Calculated properties

Crystal & Space group & Theory & Volume per atom [Å^3/atom] \\
\hline
TiSn3S4Se4 & P3m1 & HSE06+D3(BJ) & 22.5 \\
barium cuprate (BaCuO$_{2}$) & Cmmm & DFT-PBEsol & 14.7 \\
Sr2CdO2Br2 & C2/m & DFT (r2SCAN) & 23.2 \\
ordered Sr$_{0.5}$Ca$_{1.5}$SnO$_{4}$ & Pm & DFT (r2SCAN) & 13.5 \\